As measured, unstrained BaTiO3 (P4mm) has a smallest direct gap of 3.05 eV (298 K, optical absorption). At the GGA-PBEsol level, orthorhombic barium titanium oxide (-1.5% equibiaxial strain in (010)) shows a calculated Eg^dir of 2.323 eV.